Calculated properties

| Crystal | Symmetry | Case | Method | N(E) within ~0.4 eV of EF [states/eV per atom] |
|---|---|---|---|---|
| monoclinic Sn5Ge7 | No. 8 | Si substituting for Ge (site 2 of 7), 7.14% Si substitution | HSE06 | 0.036 |